{"compound": "(Zn, Ge)-codoped w-AlN with Zn on 8.33% and Ge on 8.33% of cation sites", "system": "stress-free, one quasi-random Al40Zn4Ge4N48 cell, uniform polarization reversal through the layered hexagonal structure", "method": "DFT (PBEsol)", "remark": "not checked against measurements", "switching barrier [meV per formula unit]": 235.5, "energy of the reversed state relative to the start, with the dopants left in place [meV per formula unit]": 1.8, "spontaneous polarization (half the charge switched along c) [μC/cm²]": 134.5}
{"compound": "Y-doped polar orthorhombic HfO2 (Pca2₁) with Y on 6.25% of cation sites and charge-compensating vacancies on 1.56% of O sites", "system": "(111) film at 0% biaxial strain, one quasi-random Hf30Y2O63 cell, lowest unconstrained path found for polarization reversal in 32 formula units", "method": "DFT (PBEsol)", "remark": "not checked against measurements", "switching barrier [meV per formula unit]": 41.0}
{"compound": "polar orthorhombic (Pca21) Hf0.5Zr0.5O2 with Sc on 12.5% of the cation sites and compensating vacancies on 3.12% of the O sites", "system": "(001) film at 0% biaxial strain, one quasi-random Hf14Zr14Sc4O62 cell, lowest unconstrained path found for polarization reversal in 32 formula units", "method": "DFT (PBEsol)", "remark": "not checked against measurements", "switching barrier [meV per formula unit]": 21.6}
{"compound": "ZrO2:Ce (Pca2₁, Ce on 12.5% of cation sites)", "system": "(001) film at 0% biaxial strain, one quasi-random Zr28Ce4O64 cell, lowest unconstrained path found for polarization reversal in 32 formula units", "method": "DFT-LDA", "remark": "not checked against measurements", "switching barrier [meV per formula unit]": 15.6}
{"compound": "wurtzite-structure ZnO with 16.7% of its cation sites occupied by Co", "system": "stress-free, one quasi-random Zn40Co8O48 cell, uniform polarization reversal through the layered hexagonal structure", "method": "r²SCAN+rVV10", "remark": "not checked against measurements; a structure has almost no gap, so the k-mesh may be too coarse; an electronic state is unsure", "switching barrier [meV per formula unit]": 110.8, "energy of the reversed state relative to the start, with the dopants left in place [meV per formula unit]": -0.2}
{"compound": "(Mg, Ti)-codoped w-AlN with Mg on 8.33% and Ti on 8.33% of cation sites", "system": "(0001) film at -2% biaxial strain, one quasi-random Al40Mg4Ti4N48 cell, lowest unconstrained path found for polarization reversal in 48 formula units", "method": "HSE06 on r²SCAN+rVV10 geometries", "remark": "not checked against measurements", "switching barrier [meV per formula unit]": 84.0}
{"compound": "Y/H co-substituted polar orthorhombic Hf0.5Zr0.5O2, Y at 3.12% of the cation sublattice and H at 1.56% of the anion sublattice", "system": "stress-free, one quasi-random Zr16Hf15YO63H cell, uniform polarization reversal with the polar and spacer layers swapping roles", "method": "DFT (PBEsol)", "remark": "not checked against measurements; another path to the same state is lower", "switching barrier [meV per formula unit]": 99.6}
{"compound": "polar orthorhombic (Pca21) ZrO2 with Ce on 6.25% of the cation sites", "system": "(001) film at +3% biaxial strain, one quasi-random Zr30Ce2O64 cell, lowest unconstrained path found for polarization reversal in 32 formula units", "method": "r²SCAN+rVV10", "remark": "not checked against measurements; the path passes a structure below both polar states; its saddle is one of uniform reversal", "switching barrier [meV per formula unit]": 6.2}
{"compound": "wurtzite Al0.75Sc0.25N co-doped with 2.08% C and 2.08% O on the anion sublattice", "system": "stress-free, one quasi-random Al36Sc12CN46O cell, lowest unconstrained path found for polarization reversal in 48 formula units", "method": "r²SCAN+rVV10", "remark": "not checked against measurements", "switching barrier [meV per formula unit]": 69.0}
{"compound": "(Li, Si)-codoped w-GaN with Li on 4.17% and Si on 8.33% of cation sites", "system": "stress-free, one quasi-random Ga42Si4Li2N48 cell, uniform polarization reversal through the layered hexagonal structure", "method": "HSE06 on r²SCAN+rVV10 geometries", "remark": "not checked against measurements", "switching barrier [meV per formula unit]": 468.6}
{"compound": "(Na, Ga)-codoped w-ZnO with Na on 16.7% and Ga on 16.7% of cation sites", "system": "stress-free, one quasi-random Zn32Na8Ga8O48 cell, uniform polarization reversal through the layered hexagonal structure", "method": "HSE06 on r²SCAN+rVV10 geometries", "remark": "not checked against measurements", "switching barrier [meV per formula unit]": 88.8}
{"compound": "polar orthorhombic (Pca21) HfO2 with Sc on 6.25% of the cation sites and P on 6.25% of the cation sites", "system": "stress-free, one quasi-random Hf28Sc2P2O64 cell, uniform polarization reversal with oxygen crossing the cation planes, through Pbcm", "method": "r²SCAN+rVV10", "remark": "not checked against measurements", "switching barrier [meV per formula unit]": 171.6, "energy of the reversed state relative to the start, with the dopants left in place [meV per formula unit]": -7.6, "spontaneous polarization (half the charge switched along c) [μC/cm²]": 81.6}
{"compound": "Er-doped polar orthorhombic ZrO2 (Pca2₁) with Er on 6.25% of cation sites and charge-compensating vacancies on 1.56% of O sites", "system": "(001) film at -2% biaxial strain, one quasi-random Zr30Er2O63 cell, lowest unconstrained path found for polarization reversal in 32 formula units", "method": "DFT-LDA", "remark": "not checked against measurements", "switching barrier [meV per formula unit]": 16.8}
{"compound": "Er-doped polar orthorhombic Hf0.5Zr0.5O2 (Pca2₁) with Er on 6.25% of cation sites and charge-compensating vacancies on 1.56% of O sites", "system": "(001) film at 0% biaxial strain, one quasi-random Hf15Zr15Er2O63 cell, uniform polarization reversal through the tetragonal structure", "method": "r²SCAN+rVV10", "remark": "not checked against measurements", "switching barrier [meV per formula unit]": 47.3, "energy of the reversed state relative to the start, with the dopants left in place [meV per formula unit]": 14.6, "spontaneous polarization (half the charge switched along c) [μC/cm²]": 48.9}
{"compound": "polar orthorhombic (Pca21) ZrO2", "system": "(101) film at +3% biaxial strain, uniform polarization reversal through the tetragonal structure", "method": "DFT-LDA", "remark": "not checked against measurements; the tetragonal structure is distorted", "switching barrier [meV per formula unit]": 12.3, "spontaneous polarization (half the charge switched along c) [μC/cm²]": 46.7}
{"compound": "Lu-doped polar orthorhombic ZrO2 (Pca2₁) with Lu on 6.25% of cation sites and charge-compensating vacancies on 1.56% of O sites", "system": "(111) film at -2% biaxial strain, one quasi-random Zr30Lu2O63 cell, lowest unconstrained path found for polarization reversal in 32 formula units", "method": "DFT-LDA", "remark": "not checked against measurements; its saddle is one of uniform reversal", "switching barrier [meV per formula unit]": 15.1}
{"compound": "Ba- and Nb-codoped o-Hf0.5Zr0.5O2 (Pca2₁), Ba at 6.25% and Nb at 12.5% of the cation sublattice", "system": "stress-free, one quasi-random Hf13Zr13Nb4Ba2O64 cell, uniform polarization reversal with oxygen crossing the cation planes, through Pbcm", "method": "DFT (PBEsol)", "remark": "not checked against measurements", "switching barrier [meV per formula unit]": 81.0, "energy of the reversed state relative to the start, with the dopants left in place [meV per formula unit]": 2.1, "spontaneous polarization (half the charge switched along c) [μC/cm²]": 63.4}
{"compound": "wurtzite GaN with In on 16.7% of the cation sites", "system": "(0001) film at 0% biaxial strain, one quasi-random Ga40In8N48 cell, uniform polarization reversal through the layered hexagonal structure", "method": "HSE06 on r²SCAN+rVV10 geometries", "remark": "not checked against measurements", "switching barrier [meV per formula unit]": 551.4}
{"compound": "wurtzite-structure ZnO with 8.33% of its cation sites occupied by Ca", "system": "(0001) film at 0% biaxial strain, one quasi-random Zn44Ca4O48 cell, lowest unconstrained path found for polarization reversal in 48 formula units", "method": "DFT (PBEsol)", "remark": "not checked against measurements", "switching barrier [meV per formula unit]": 52.2}
{"compound": "(In, La)-codoped w-AlN with In on 4.17% and La on 4.17% of cation sites", "system": "stress-free, one quasi-random Al44In2La2N48 cell, uniform polarization reversal through the layered hexagonal structure", "method": "DFT (PBEsol)", "remark": "not checked against measurements", "switching barrier [meV per formula unit]": 233.2, "energy of the reversed state relative to the start, with the dopants left in place [meV per formula unit]": 1.5, "spontaneous polarization (half the charge switched along c) [μC/cm²]": 128.8}
{"compound": "(Zn, Si)-codoped w-Al0.67Sc0.33N with Zn on 4.17% and Si on 4.17% of cation sites", "system": "stress-free, one quasi-random Al28Sc16Si2Zn2N48 cell, uniform polarization reversal through the layered hexagonal structure", "method": "DFT (PBEsol)", "remark": "not checked against measurements", "switching barrier [meV per formula unit]": 59.8, "energy of the reversed state relative to the start, with the dopants left in place [meV per formula unit]": 3.4, "spontaneous polarization (half the charge switched along c) [μC/cm²]": 111.0}
{"compound": "wurtzite GaN with Zn on 16.7% of the cation sites and Hf on 16.7% of the cation sites", "system": "(0001) film at +2% biaxial strain, one quasi-random Ga32Zn8Hf8N48 cell, lowest unconstrained path found for polarization reversal in 48 formula units", "method": "DFT (PBEsol)", "remark": "not checked against measurements", "switching barrier [meV per formula unit]": 75.0}
{"compound": "oxygen-deficient ferroelectric o-phase Hf0.5Zr0.5O2 (Pca2_1), uncompensated, O-site vacancy fraction 3.12%", "system": "(001) film at -2% biaxial strain, one quasi-random Hf16Zr16O62 cell, lowest unconstrained path found for polarization reversal in 32 formula units", "method": "r2SCAN meta-GGA", "remark": "not checked against measurements; a path that begins at a vacancy wasn't tried", "switching barrier [meV per formula unit]": 32.9}
{"compound": "Lu-doped polar orthorhombic HfO2 (Pca2₁) with Lu on 6.25% of cation sites and charge-compensating vacancies on 1.56% of O sites", "system": "(111) film at 0% biaxial strain, one quasi-random Hf30Lu2O63 cell, uniform polarization reversal with the polar and spacer layers swapping roles", "method": "DFT (PBEsol)", "remark": "not checked against measurements", "switching barrier [meV per formula unit]": 63.0, "energy of the reversed state relative to the start, with the dopants left in place [meV per formula unit]": 14.0, "spontaneous polarization (half the charge switched along c) [μC/cm²]": 50.0}
{"compound": "(Mg, Zr)-codoped w-AlN with Mg on 16.7% and Zr on 16.7% of cation sites", "system": "(0001) film at -2% biaxial strain, one quasi-random Al32Mg8Zr8N48 cell, lowest unconstrained path found for polarization reversal in 48 formula units", "method": "DFT (PBEsol)", "remark": "not checked against measurements", "switching barrier [meV per formula unit]": 69.0}
{"compound": "Ba- and Mo-codoped o-ZrO2 (Pca2₁), Ba at 3.12% and Mo at 3.12% of the cation sublattice", "system": "stress-free, one quasi-random Zr30BaMoO64 cell, uniform polarization reversal through the tetragonal structure", "method": "r2SCAN meta-GGA", "remark": "not checked against measurements", "switching barrier [meV per formula unit]": 21.8, "energy of the reversed state relative to the start, with the dopants left in place [meV per formula unit]": -13.2, "spontaneous polarization (half the charge switched along c) [μC/cm²]": 44.7}
{"compound": "oxygen-deficient ferroelectric o-phase ZrO2 (Pca2_1), uncompensated, O-site vacancy fraction 1.56%", "system": "(001) film at +2% biaxial strain, Zr32O63 cell, uniform polarization reversal with oxygen crossing the cation planes, through Pbcm", "method": "r²SCAN+rVV10", "remark": "not checked against measurements", "switching barrier [meV per formula unit]": 122.1, "energy of the reversed state relative to the start, with the dopants left in place [meV per formula unit]": 0.0, "spontaneous polarization (half the charge switched along c) [μC/cm²]": 68.4}
{"compound": "La-doped polar orthorhombic HfO2 (Pca2₁) with La on 6.25% of cation sites and charge-compensating vacancies on 1.56% of O sites", "system": "(001) film at +1% biaxial strain, one quasi-random Hf30La2O63 cell, lowest unconstrained path found for polarization reversal in 32 formula units", "method": "r²SCAN+rVV10", "remark": "not checked against measurements", "switching barrier [meV per formula unit]": 36.2}
{"compound": "polar orthorhombic (Pca21) ZrO2 with N on 1.56% of the anion sites and F on 1.56% of the anion sites", "system": "stress-free, Zr32O62NF cell, uniform polarization reversal with the polar and spacer layers swapping roles", "method": "DFT-LDA", "remark": "not checked against measurements", "switching barrier [meV per formula unit]": 53.1, "energy of the reversed state relative to the start, with the dopants left in place [meV per formula unit]": 27.4, "spontaneous polarization (half the charge switched along c) [μC/cm²]": 55.4}
{"compound": "(Mg, Ti)-codoped w-GaN with Mg on 16.7% and Ti on 16.7% of cation sites", "system": "(0001) film at -2% biaxial strain, one quasi-random Ga32Mg8Ti8N48 cell, lowest unconstrained path found for polarization reversal in 48 formula units", "method": "r²SCAN+rVV10", "remark": "not checked against measurements", "switching barrier [meV per formula unit]": 103.4}
{"compound": "polar orthorhombic (Pca21) Hf0.5Zr0.5O2 with Ba on 3.12% of the cation sites and compensating vacancies on 1.56% of the O sites", "system": "(001) film at +1% biaxial strain, one quasi-random Zr16Hf15BaO63 cell, uniform polarization reversal with the polar and spacer layers swapping roles", "method": "DFT-LDA", "remark": "not checked against measurements", "switching barrier [meV per formula unit]": 42.1, "energy of the reversed state relative to the start, with the dopants left in place [meV per formula unit]": 24.9, "spontaneous polarization (half the charge switched along c) [μC/cm²]": 49.0}
{"compound": "Ga-doped polar orthorhombic ZrO2 (Pca2₁) with Ga on 6.25% of cation sites and charge-compensating vacancies on 1.56% of O sites", "system": "(111) film at +1% biaxial strain, one quasi-random Zr30Ga2O63 cell, uniform polarization reversal with oxygen crossing the cation planes, through Pbcm", "method": "DFT (PBEsol)", "remark": "not checked against measurements", "switching barrier [meV per formula unit]": 137.7, "energy of the reversed state relative to the start, with the dopants left in place [meV per formula unit]": 11.3, "spontaneous polarization (half the charge switched along c) [μC/cm²]": 72.1}